Simulation summary

tetragonal LaRhAu2 (I4/mmm, no. 139) was studied in vdW-DF-C09, where its elastic stiffness coefficient c13 equals 108.0 GPa, its elastic stiffness coefficient c33 equals 201.4 GPa, its elastic stiffness coefficient c44 equals 60.07 GPa and its νH equals 0.355.